[HSE06@PBE] orthorhombic CsKPb₂Br₆ (space group Amm2): computed electronic band gap = 2.56 eV
[SevenNet-0 (machine-learned potential)] melonite (nickel ditelluride), neutral Te antisite on the Ni site, 27-atom cell, Ni-rich: formation enthalpy = 1.90 eV